Computed values

| Compound | Symmetry | System | Functional | Density of states within about 0.4 eV of the Fermi level [states/eV per atom] |
|---|---|---|---|---|
| YCuSi | P63/mmc | Sc substituting for Y, 1 in 8 | MS1 | 0.423 |